We ran LDA on the (10-10) surface of cupric oxide (CuO) (space group P63mc, no. 186) (film thickness 5.4 Å) and found that its surface energy is 0.69 J/m2.
We ran PBEsol on Li5Sn2 (space group R-3m, no. 166) and found that its computed band gap is 0.00 eV.
When BrKO3 (space group R3m, no. 160) is calculated with r2SCAN, the computed band gap is 4.20 eV.
We ran optB88-vdW on a neutral Si vacancy (4-fold site) in Si2CGe (space group Pmn21) (32-atom cell, from the pure elements) (remark: doubtful: it includes the strain energy of another functional's geometry) and found that its formation energy is -1.22 eV.